Calculated properties

- anatase polymorph of TiO2 with substitution of 1 Ti by B and 1 O by F in every 16 formula units, space group P1, fully optimized lattice, most stable atomic arrangement found, axes referred to ideal anatase with a ≤ b: PBEsol on r²SCAN+rVV10 geometries (remark: not checked against measurements) mean Born effective charge of Ti along a 6.29 e, mean Born effective charge of Ti along b 6.16 e, mean Born effective charge of Ti along c 5.65 e, mean Born effective charge of B along a 2.99 e, mean Born effective charge of B along b 2.34 e, mean Born effective charge of B along c 3.00 e